| Formula | Symmetry | Theory | E_f [eV/atom] |
|---|---|---|---|
| SrCo₄As₁₂ | Im3̄, #204 | r2SCAN | -0.35 |